Computed values

Compound; System; Functional; Remark; Energy of the initial state relative to the neutral dangling bond alone, H2 in the gas and an electron at the conduction edge of In0.5Ga0.5As [eV]; Energy of the transition state relative to the neutral dangling bond alone, H2 in the gas and an electron at the conduction edge of In0.5Ga0.5As [eV]; Energy of the final state relative to the neutral dangling bond alone, H2 in the gas and an electron at the conduction edge of In0.5Ga0.5As [eV]
threefold-coordinated Ga with a dangling bond, bonded to two As and one O, near the interface of Al2O3 on the cation-terminated In0.5Ga0.5As(001) surface; 0.5 Å into the In0.5Ga0.5As from interface 2, the lower cation-terminated (001) face of In0.5Ga0.5As against Al2O3, total charge -1, reaction: Ga-H + H in a bond of the channel → bare Ga + H2; r2SCAN; "one path at one site in one model; the bonds that change differ from those named; not checked against measurements"; 0.40; 1.09; 0.50